{"formula": "(111) surface of silicon with one F atop every top-layer Si atom", "case": "etch step (*Si)3Si• + NF3(g) → (*Si)3SiF + NF2(g) (the dangling bond taking F from NF3), periodic surface cell, 1.15 nm² in area", "xc": "transition-state theory on RPBE//r²SCAN+rVV10", "remark": "r2SCAN+rVV10 missed its lab check on barriers; semilocal DFT tends to lower or remove radicals' barriers", "log10 of the rate of passing over the activation barrier in s⁻¹ per available site, gas reactant at 1 Torr, 25 °C": -1.7, "log10 of the rate of passing over the activation barrier in s⁻¹ per available site, gas reactant at 1 Torr, 250 °C": 0.3, "log10 of the rate of passing over the activation barrier in s⁻¹ per available site, gas reactant at 1 Torr, 600 °C": 1.5}
{"formula": "OH-terminated amorphous SiO2 (4.1 OH/nm²)", "case": "reaction O-SiCl3* + H2O → O-SiCl2(OH)* + HCl (co-reactant's ligand exchange; following O-H* + SiCl4 → O-SiCl3* + HCl; the grafted Si is bonded to one O of the surface), slab model with a 1.45 nm² lateral cell", "xc": "transition-state theory on ωB97M-V//r²SCAN+rVV10 with a CCSD(T) cluster correction", "remark": "r2SCAN+rVV10 missed its lab check on barriers; a higher saddle may lie on the way; one patch of a glass that a learned potential made", "log10 of the gas-surface reaction rate in s⁻¹ per free site at a reactant gas pressure of 1 Torr and 100 °C": -4.7, "log10 of the gas-surface reaction rate in s⁻¹ per free site at a reactant gas pressure of 1 Torr and 200 °C": -3.6, "log10 of the gas-surface reaction rate in s⁻¹ per free site at a reactant gas pressure of 1 Torr and 300 °C": -2.8, "log10 of the gas-surface reaction rate in s⁻¹ per free site at a reactant gas pressure of 1 Torr and 400 °C": -2.3, "log10 of the rate constant in s⁻¹ from the adsorbed state at 100 °C": -1.1, "log10 of the rate constant in s⁻¹ from the adsorbed state at 200 °C": 1.3}